First-principles data

compound	space group	system	functional	result
ZnB2C8N8	P-3m1	-	PET-OMAD-S+D3(BJ) (machine-learned potential)	formation energy 0.3 eV per atom
In2PSb(010) surface	Ima2	11.0 Å thin film	GGA-PBEsol	electron affinity 4.1 eV
BiAgPd6	P4/mmm	neutral bismuth self-interstitial, 32 atoms/cell	rev-vdW-DF2	density of states within about 0.4 eV of the Fermi level 0.589 states/eV per atom
Ga5InN4As2	Cm	-	r2SCAN+D3(BJ)-ATM	density of states within about 0.4 eV of the Fermi level 0.044 states/eV per atom